[PET-OMat-S (machine-learned potential)] CdZn3SeTeS2 in Pmm2: bulk modulus B0 = 53 GPa
[HSE06] PtAgCu6 in P4/mmm: calculated electronic band gap = 0.00 eV
[r²SCAN] LaPdSi in I41md: lattice parameter a = 4.282 angstrom, c-axis lattice parameter = 14.67 angstrom, density ρ = 6.750 g/cc, mean nearest-neighbor separation = 2.708 angstrom, minimum first-shell distance around La = 3.212 angstrom, longest La–X distance (X = first-shell neighbor) = 3.285 angstrom
[HSE06] Ba4Zr3PbO12 in Im-3m, under uniaxial strain of +1.6% in the [111] direction, other dimensions fixed: frequency of the lowest Γ-point optical mode (negative values denote imaginary frequencies) = 56.59 cm-1
[PBEsol] Ti3HfCN3 in P4/mmm: E_form = -1.65 eV per atom
[AM05] La3YO in Pm-3m, at 1 GPa (remark: without LO-TO splitting): highest phonon wavenumber at q = 0 (without LO–TO splitting) = 297 cm-1
[PBEsol] YBi3O2S4 in Cm: bulk modulus B0 = 76 GPa
[r²SCAN] Hf2WAu in P4/mmm: electronic density of states near the Fermi level (within about 0.2 eV) = 0.727 states/eV per atom, Fermi velocity averaged over the Fermi surface = 4.444 10⁵ m/s
[r²SCAN] Mo2GeSi3 in Amm2: E_form = -0.36 eV per atom
[PBEsol] BaMgGa2Al in I-4m2 (remark: without LO-TO splitting): highest phonon wavenumber at q = 0 (without LO–TO splitting) = 243 cm-1
[HSE06] Cs2KZrOF5 in I4mm: calculated electronic band gap = 6.62 eV
[r²SCAN] Y2TiNbGe2 in P-4m2, lattice fixed to that of Sc2TiNbGe2 (remark: doubtful: two programs disagree under PBEsol): electronic density of states near the Fermi level (within about 0.2 eV) = 0.591 states/eV per atom